Ca2Ir2InSn3 (Cm), neutral Ca vacancy (next to 3 In, 3 Ir and 7 Sn), 32-atom cell by r2SCAN meta-GGA -> electronic DOS in a window of about ±0.4 eV centered on the Fermi energy 0.414 states/eV per atom
Ti2CO (#123) by WC (remark: doubtful: it includes the strain energy of another functional's geometry) -> formation energy referenced to the Fm-3m phases of TiC and TiO -124.3 meV/atom
Mg14NbBi intermetallic (#187), V_Mg× (next to 10 Mg and 2 Nb), relative to the pure elements, supercell of 48 atoms by OFR2 (remark: doubtful: it includes the strain energy of another functional's geometry) -> defect formation energy 1.39 eV
tantalum tin platinum sulfide (TaSnPtS6) (#8), 2D slab, 1-layer slab by optB86b-vdW (remark: doubtful: it includes the strain energy of another functional's geometry) -> E_form -0.60 eV atom⁻¹
SrCaAl4Po8 (P422) by HSE06 hybrid DFT -> formation energy referenced to the I422 phases of SrAl2Po4 and CaAl2Po4 0.271 meV/atom
Sr2Ga3 intermetallic (#63) by PET-OMAD-S (machine-learned potential) -> E_form -0.48 eV atom⁻¹
manganese nickel germanide (MnNiGe) (#62) by PET-OMat-S (machine-learned potential) -> E_form -0.26 eV atom⁻¹
hafnium titanium gallium antimonide (Hf3Ti7Ga3Sb3) (#189), In_Sb, 1 of 6 replaced by HSE06 hybrid DFT -> ΔE_sub 1.47 eV
Mo2S3Te (C2/m) by SevenNet-l3i5+D3(BJ) (machine-learned potential) -> volume per atom 19.1 Å^3/atom
Hf2Nb2CN3 (P2/m), neutral C vacancy, 32-atom cell by GGA-PBEsol -> electronic DOS in a window of about ±0.4 eV centered on the Fermi energy 0.383 states/eV per atom
Ca3Pt6B2Si (C2/m), neutral Ca vacancy (20-fold site), 36-atom cell by r2SCAN meta-GGA -> electronic DOS in a window of about ±0.4 eV centered on the Fermi energy 0.294 states/eV per atom
Rb2KAt3 (#164), V_Rb×, relative to the pure elements, supercell of 24 atoms by GGA-PBEsol -> defect formation energy 4.00 eV
Cu2GaBSe2S2 (#40) by r2SCAN meta-GGA -> E_form -0.42 eV atom⁻¹
Co4PdAl5 intermetallic (#123), (110) slab, d_slab = 7.9 Å by HSE06 hybrid DFT -> work function φ 4.73 eV
Ca4MgCdP2As2 (Cm) by r2SCAN meta-GGA -> polycrystalline transverse sound velocity 3.118 km/s, Debye characteristic temperature from elastic data 353.3 K
Mg3Zr intermetallic (#123) by r2SCAN meta-GGA -> unit-cell edge length a 3.183 Å, lattice parameter c 8.770 Å
Ti4In3 intermetallic, (0001)-cut slab, ~12 Å thick ({0001} of the parent hexagonal lattice), outermost In replaced by Mg by r2SCAN meta-GGA (remark: doubtful) -> work function φ 4.09 eV
CrFe2Ni5 intermetallic (#139) by mBEEF -> electronic DOS in a window of about ±0.4 eV centered on the Fermi energy 0.829 states/eV per atom, DOS spin polarization near E_F -3.15 %, highest spin moment of any atom 2.838 μB
ruthenium gallium fluoride (RuGaF6) (#148), F_i×, periodic cell with 32 atoms by B3LYP -> calculated largest energy gap near the Fermi level 2.257 eV, calculated ε(lowest unoccupied) − ε(highest occupied) 2.257 eV, total magnetic moment per cell 3 μB, highest spin moment of any atom 0.738 μB
CaTl2Br4 (C2/m), (100) surface, 6.1 Å film by GGA-PBEsol -> specific surface energy 0.09 J m-2
Fe3Pt intermetallic (#194), (0001) slab, d_slab = 10.6 Å by r2SCAN meta-GGA -> work function φ 5.02 eV
nickel zirconium germanide (Ni2ZrGe2) (#139), (100) slab, d_slab = 5.7 Å by PET-OMat-S (machine-learned potential) -> specific surface energy 1.69 J m-2
MgWRh6 intermetallic (#123), Ca_Mg, 1 of 4 replaced by vdW-DF2 -> electronic DOS in a window of about ±0.4 eV centered on the Fermi energy 0.853 states/eV per atom
Ti3Mo2Co intermetallic (#123), (101) slab, d_slab = 11.6 Å by r2SCAN meta-GGA -> electronic DOS in a window of about ±0.2 eV centered on the Fermi energy 1.042 states/eV per atom, DOS spin polarization near E_F -3.64 %, highest spin moment of any atom 1.274 μB